First-principles data

r2SCAN predicts that Zn3(AsO4)2·4H2O (P-1) (remark: without LO-TO splitting) has a highest zone-center phonon frequency of 3505 cm⁻¹.
r2SCAN gives SrCaSn2O6 (Pmn21) a largest Pockels coefficient of 0.55 pm/V, a largest n3r of 4.34 pm/V and a largest n3r over the permittivity along the field of 0.30 pm/V.
HSE06 + spin-orbit coupling gives mobile electrons in LaInOSe2 (P4/nmm) a highest power factor over relaxation time (with a coefficient of at least 100 microvolt per K, 300 K) of 4.4 ×10¹⁰ W/(m K² s).
r2SCAN gives CuAl(SO4)2 (C2/m) (remark: has imaginary modes; without LO-TO splitting) a highest zone-center phonon frequency of 1267 cm⁻¹.
r2SCAN+rVV10 gives Bi2MnTe4 (R-3m) a mean linear thermal expansion (1000 K) of 15.0 ppm/K.
r2SCAN + spin-orbit coupling predicts that positive charge carriers (holes) in elpasolite-type Rb2NaAlF6 (remark: The holes are so heavy that they may hop rather than move in bands, which the calculation assumes) has a Seebeck coefficient at 300 K (doping 1e+18 per cm³) of 838 μV/K, a Seebeck coefficient at 300 K (doping 1e+19 per cm³) of 640 μV/K, a Seebeck coefficient at 300 K (doping 1e+20 per cm³) of 441 μV/K and a Seebeck coefficient at 300 K (doping 1e+21 per cm³) of 243 μV/K.
HSE06 + spin-orbit coupling gives mobile electrons in Cs3VO(CO3)(O2)2 (Cm) (remark: The electrons are so heavy that they may hop rather than move in bands, which the calculation assumes) a highest power factor over relaxation time (300 K) of 4.1 ×10¹⁰ W/(m K² s), a highest power factor over relaxation time (600 K) of 3.7 ×10¹⁰ W/(m K² s) and a highest power factor over relaxation time (900 K) of 2.8 ×10¹⁰ W/(m K² s).
r2SCAN predicts that ErBe13 (Fm-3c) has a superconducting temperature at other mu star without 4f moments (0.10) of 0.44 K and a superconducting temperature at other mu star without 4f moments (0.16) of 0.00 K.
r2SCAN predicts that HoSeF (Pnma) (at 300 K) has a lattice thermal conductivity (a) of 3.0 W/(m K), a lattice thermal conductivity (b) of 6.5 W/(m K) and a lattice thermal conductivity (c) of 3.6 W/(m K).
HSE06 + spin-orbit coupling predicts that mobile electrons in ScInTe3 (Cmc21) has a Seebeck coefficient at 600 K (doping 1e+18 per cm³) of -610 μV/K, a Seebeck coefficient at 600 K (doping 1e+19 per cm³) of -412 μV/K, a Seebeck coefficient at 600 K (doping 1e+20 per cm³) of -216 μV/K and a Seebeck coefficient at 600 K (doping 1e+21 per cm³) of -59 μV/K.
r2SCAN predicts that tetragonal SrMoO4 has a Frohlich mass (hole) of 3.3 m_e and a Frohlich mass (electron) of 2.7 m_e.
r2SCAN + spin-orbit coupling gives mobile electrons in Y2MgPdO6 (P21/c) a Seebeck coefficient at 600 K (doping 1e+18 per cm³) of -782 μV/K, a Seebeck coefficient at 600 K (doping 1e+19 per cm³) of -583 μV/K, a Seebeck coefficient at 600 K (doping 1e+20 per cm³) of -385 μV/K and a Seebeck coefficient at 600 K (doping 1e+21 per cm³) of -191 μV/K.
r2SCAN predicts that D019 Ti3In has a mean on site force constant (Ti) of 115 N/m and a mean on site force constant (In) of 148 N/m.
r2SCAN gives Ba2SrTi3O9 (Cmm2) a volume of 12.6 Å³ per atom.
r2SCAN gives CaAl2SiO6 (Cc) (remark: signs depend on the cell's orientation) a Pockels coefficient (r21) of -0.15 pm/V, a Pockels coefficient (r33) of 0.10 pm/V, a Pockels coefficient (r42) of 0.09 pm/V and a Pockels coefficient (r53) of 0.08 pm/V.
r2SCAN gives TaIrSi (F-43m) (at T = 600 K) a cubic forces at classical thermal displacements percent of harmonic of 15, a four phonon percent of heat carrying phonons scattering of 6 and a tunnelling percent of conductivity of 1.